Calculations on Al4BInP6 in P3m1 with DFT (PBEsol) yield a mh* (harmonic average over directions) of 0.285 m_e, a Hill shear modulus of 42.04 GPa, an E_VRH of 108.7 GPa, a C11 of 139.6 GPa and a C12 of 62.27 GPa. With r2SCAN meta-GGA, we obtain for Cs2Li4Br3Cl3 in I222 (remark: doubtful) a mh* (harmonic average over directions) of 3.387 m_e. Calculations on CdMg3O4 in Cmmm with SG4 (remark: doubtful) yield a mh* (harmonic average over directions) of 1.360 m_e. With DFT (PBEsol), we obtain for GaInLi2Te4 in I-42m a mh* (harmonic average over directions) of 0.302 m_e, a Hill shear modulus of 11.40 GPa, an E_VRH of 30.30 GPa, a C11 of 43.03 GPa and a C12 of 29.63 GPa.